formula & space group & case & theory & remark & result \\
\hline
alpha-Al₂O₃ & - & complex formed by Ga at the Al position and Y at the Al position, charge -1, spin 1/2, about C1 symmetry, nucleus: O with 3 Al at 1.84 to 1.94 Å and 1 Ga at 1.94 Å, 1.94 Å from the atom with the most spin & DD-PBE0 on HSE06 geometries & this charge is never the stable one & isotropic part of the ¹⁷O hyperfine tensor -124 MHz; anisotropic ¹⁷O hyperfine coupling constant b (A∥ = a + 2b) -12.0 MHz; CQ(¹⁷O) 1.85 MHz; Voronoi atomic spin population ρ 0.079 electrons \\
polar orthorhombic HfO₂ & #29 & complex formed by F at the O position and Ti at the Hf position, charge 0, spin 1/2, on the O site with 3 Hf at a mean 2.10 Å, about C1 symmetry, nucleus: O with 1 Ti at 2.09 Å and 3 Hf at 2.11 to 2.22 Å, 2.09 Å from the atom with the most spin & r2SCAN on HSE06 geometries & the electron may be partly the host's own; in a test radical the isotropic part was over 25% off the all-electron value & isotropic part of the ¹⁷O hyperfine tensor -0.73 MHz; anisotropic ¹⁷O hyperfine coupling constant b (A∥ = a + 2b) -3.06 MHz \\
monoclinic ZrO₂ & - & complex formed by Sc at the Zr position and Y at the Zr position, charge -1, spin 1/2, about C1 symmetry, nucleus: O with 2 Zr at 2.00 to 2.12 Å and 1 Y at 2.17 Å, 2.9 Å from the atom with the most spin & HSE & this charge is never the stable one & isotropic part of the ¹⁷O hyperfine tensor -5.31 MHz; anisotropic ¹⁷O hyperfine coupling constant b (A∥ = a + 2b) -4.37 MHz; CQ(¹⁷O) -0.88 MHz; asymmetry parameter of the electric-field-gradient (EFG) tensor 0.34; Voronoi atomic spin population ρ 0.023 electrons; PAW-sphere s spin population of the atom 0.001 electrons \\
HfZrO₄ & #7 & complex formed by La at the Hf position and La at the Zr position, polar orthorhombic phase, Hf and Zr in alternate (001) planes, charge -1, spin 1/2, about C1 symmetry, nucleus: O with 2 Hf at 2.14 to 2.21 Å, 1 O at 2.26 Å and 1 Zr at 2.26 Å, with the most spin & HSE & this charge is never the stable one; the defect's images may have set the spin's place & isotropic part of the ¹⁷O hyperfine tensor -60.3 MHz; anisotropic ¹⁷O hyperfine coupling constant b (A∥ = a + 2b) -88.2 MHz; CQ(¹⁷O) -8.38 MHz; asymmetry parameter of the electric-field-gradient (EFG) tensor 0.06; Voronoi atomic spin population ρ 0.552 electrons; PAW-sphere s spin population of the atom 0.011 electrons \\